Calculated properties

crystal & space group & system & theory & remark & result \\
\hline
Sr3Zn3Ga & P-1 & (110) surface, 8.4 Å film & rev-vdW-DF2 & - & density of states N(E) averaged over approximately E$_{F}$ ± 0.2 eV 0.750 states/eV per atom \\
CaCo2P2 & P4/nmm & (100) surface, 15.4 Å film & HSE06 & - & density of states N(E) averaged over approximately E$_{F}$ ± 0.2 eV 0.309 states/eV per atom \\
ordered TiIn$_{0.8}$Al$_{0.2}$(101) surface & P4/mmm, tetragonal & t$_{film}$ = 8.7 Å & HSE06 & - & density of states N(E) averaged over approximately E$_{F}$ ± 0.2 eV 0.533 states/eV per atom \\
La$_{2}$Ni$_{2}$Zn(100) surface & Immm, orthorhombic & t$_{film}$ = 4.3 Å & r2SCAN & - & density of states N(E) averaged over approximately E$_{F}$ ± 0.2 eV 1.169 states/eV per atom \\
Bi$_{3}$S$_{4}$ & R-3m, rhombohedral & 2D sheet, 1-layer & optB86b-vdW & - & density of states N(E) averaged over approximately E$_{F}$ ± 0.2 eV 0.310 states/eV per atom \\
FePdSb$_{4}$(010) surface & P2$_{1}$/c, monoclinic & t$_{film}$ = 12.7 Å & HSE06 & doubtful: the cells may differ in a second way, such as a distortion that only some of them made, so their differences needn't come from the stated change & density of states N(E) averaged over approximately E$_{F}$ ± 0.2 eV 0.223 states/eV per atom \\
TaSe$_{2}$ & R-3m, rhombohedral & - & HSE06+D3(BJ) & - & density of states N(E) averaged over approximately E$_{F}$ ± 0.2 eV 0.452 states/eV per atom; mean Fermi velocity ⟨v$_{F}$⟩ 5.966 10⁵ m/s \\
LaSb & P4/mmm & (110) surface, 8.8 Å film & r²SCAN+rVV10 & doubtful & density of states N(E) averaged over approximately E$_{F}$ ± 0.2 eV 0.426 states/eV per atom \\
YbAl$_{2}$Ge$_{2}$(0001) surface & P-3m1, trigonal & t$_{film}$ = 20.2 Å & r2SCAN & doubtful & density of states N(E) averaged over approximately E$_{F}$ ± 0.2 eV 1.639 states/eV per atom \\
L10 TaIr(110) surface & - & t$_{film}$ = 4.0 Å & PBEsol & - & density of states N(E) averaged over approximately E$_{F}$ ± 0.2 eV 1.107 states/eV per atom \\
Sc4Ru2PdGa & R-3m & (11-20) surface, 11.4 Å film & r2SCAN & - & density of states N(E) averaged over approximately E$_{F}$ ± 0.2 eV 0.607 states/eV per atom \\
Cr3N2 & - & (0001) film, about 7 Å thick, with P for the outermost N & HSE03 & - & density of states N(E) averaged over approximately E$_{F}$ ± 0.2 eV 0.958 states/eV per atom \\